r2SCAN+rVV10 predicts that C₁₀H₈Cl₂CoN₂ in No. 2 has a N 2p orbital occupancy per atom of 3.4, a centroid of the occupied N 2p PDOS (E_VBM = 0) of -5.29 eV, a H 1s orbital occupancy per atom of 0.7, a centroid of the occupied H 1s PDOS (E_VBM = 0) of -6.55 eV, a Co 3d orbital occupancy per atom of 7.3 and a centroid of the occupied Co 3d PDOS (E_VBM = 0) of -2.22 eV.
DFT (r2SCAN) gives orthorhombic perovskite LaYO₃ a La 5d orbital occupancy per atom of 1.2, a centroid of the occupied La 5d PDOS (E_VBM = 0) of -1.75 eV, a La 4f orbital occupancy per atom of 0.2, a centroid of the occupied La 4f PDOS (E_VBM = 0) of -0.98 eV, an Y 4d orbital occupancy per atom of 1.2 and a centroid of the occupied Y 4d PDOS (E_VBM = 0) of -1.84 eV.
DFT (r2SCAN) gives VFeB4 in P6/mmm a V 3d orbital occupancy per atom of 3.9, an E_F-referenced center of mass of the occupied V 3d partial DOS of -3.46 eV, a Fe 3d orbital occupancy per atom of 6.7, an E_F-referenced center of mass of the occupied Fe 3d partial DOS of -3.09 eV, a B 2p orbital occupancy per atom of 2.6 and an E_F-referenced center of mass of the occupied B 2p partial DOS of -6.29 eV.
DFT (r2SCAN) gives Ni4GaSn in Pmc21 a Ni 3d orbital occupancy per atom of 8.9, an E_F-referenced center of mass of the occupied Ni 3d partial DOS of -1.84 eV, a Ga 4s orbital occupancy per atom of 1.3, an E_F-referenced center of mass of the occupied Ga 4s partial DOS of -7.40 eV, a Ga 4p orbital occupancy per atom of 2.5 and an E_F-referenced center of mass of the occupied Ga 4p partial DOS of -4.14 eV.
DFT (r2SCAN) gives ZnF2 in Pbcn a Zn 3d orbital occupancy per atom of 10, a centroid of the occupied Zn 3d PDOS (E_VBM = 0) of -2.81 eV, a F 2p orbital occupancy per atom of 5.8 and a centroid of the occupied F 2p PDOS (E_VBM = 0) of -2.74 eV.
DFT (r2SCAN) gives NbPdGa in No. 194 a Nb 4d orbital occupancy per atom of 4.2, an E_F-referenced center of mass of the occupied Nb 4d partial DOS of -2.55 eV, a Pd 4d orbital occupancy per atom of 9.1, an E_F-referenced center of mass of the occupied Pd 4d partial DOS of -4.08 eV, a Ga 4s orbital occupancy per atom of 1.1 and an E_F-referenced center of mass of the occupied Ga 4s partial DOS of -7.35 eV.
r2SCAN+rVV10 predicts that C₁₇H₁₈N₂O in No. 2 has a N 2p orbital occupancy per atom of 3.5 and a centroid of the occupied N 2p PDOS (E_VBM = 0) of -3.79 eV.
DFT (r2SCAN) gives Sc₂(SeO₃)₂(SeO₄) in No. 14 a Sc 3d orbital occupancy per atom of 1.1, a centroid of the occupied Sc 3d PDOS (E_VBM = 0) of -3.05 eV, a Se 4p orbital occupancy per atom of 1.8, a centroid of the occupied Se 4p PDOS (E_VBM = 0) of -4.85 eV, an O 2p orbital occupancy per atom of 4.9 and a centroid of the occupied O 2p PDOS (E_VBM = 0) of -2.47 eV.
DFT (r2SCAN) predicts that Sr₂Ag₂AsP in No. 187 has an Ag 4d orbital occupancy per atom of 9.8, a centroid of the occupied Ag 4d PDOS (E_VBM = 0) of -5.53 eV, an As 4s orbital occupancy per atom of 1.7, a centroid of the occupied As 4s PDOS (E_VBM = 0) of -11.29 eV, an As 4p orbital occupancy per atom of 4.7 and a centroid of the occupied As 4p PDOS (E_VBM = 0) of -2.80 eV.
r2SCAN+rVV10 predicts that C₁₄H₁₂N₆S₂ in No. 2 has a S 3p orbital occupancy per atom of 3.8 and a centroid of the occupied S 3p PDOS (E_VBM = 0) of -3.83 eV.
DFT (r2SCAN) predicts that CePtZn in No. 62 has a Ce 5d orbital occupancy per atom of 2.4, an E_F-referenced center of mass of the occupied Ce 5d partial DOS of -2.67 eV, a Ce 4f orbital occupancy per atom of 1.2, an E_F-referenced center of mass of the occupied Ce 4f partial DOS of -0.30 eV, a Pt 5d orbital occupancy per atom of 9.0 and an E_F-referenced center of mass of the occupied Pt 5d partial DOS of -3.49 eV.
DFT (r2SCAN) gives Hf2AuAl in Amm2 a Hf 5d orbital occupancy per atom of 3.1, an E_F-referenced center of mass of the occupied Hf 5d partial DOS of -1.95 eV, an Au 5d orbital occupancy per atom of 9.5, an E_F-referenced center of mass of the occupied Au 5d partial DOS of -5.60 eV, an Al 3p orbital occupancy per atom of 2.5 and an E_F-referenced center of mass of the occupied Al 3p partial DOS of -2.86 eV.
DFT (r2SCAN) gives Co₅GaAl₂B₂ in No. 127 an Al 3p orbital occupancy per atom of 2.2, an E_F-referenced center of mass of the occupied Al 3p partial DOS of -5.03 eV, a B 2p orbital occupancy per atom of 2.7 and an E_F-referenced center of mass of the occupied B 2p partial DOS of -5.10 eV.
r2SCAN+U gives ZnMnGe2O6 in P21/c a Zn 3d orbital occupancy per atom of 9.9, a centroid of the occupied Zn 3d PDOS (E_VBM = 0) of -5.42 eV, a Mn 3d orbital occupancy per atom of 5.2, a centroid of the occupied Mn 3d PDOS (E_VBM = 0) of -2.09 eV, a Ge 4s orbital occupancy per atom of 0.5 and a centroid of the occupied Ge 4s PDOS (E_VBM = 0) of -8.74 eV.
r2SCAN+rVV10 predicts that C₄H₁₂CuN₂O₄ in No. 14 has a N 2p orbital occupancy per atom of 4.4, a centroid of the occupied N 2p PDOS (E_VBM = 0) of -6.07 eV, a H 1s orbital occupancy per atom of 0.5, a centroid of the occupied H 1s PDOS (E_VBM = 0) of -6.29 eV, a Cu 3d orbital occupancy per atom of 9.3 and a centroid of the occupied Cu 3d PDOS (E_VBM = 0) of -2.19 eV.
DFT (r2SCAN) predicts that Sc₄Ru₂In₅ in No. 10 has an In 5p orbital occupancy per atom of 2.2 and an E_F-referenced center of mass of the occupied In 5p partial DOS of -2.73 eV.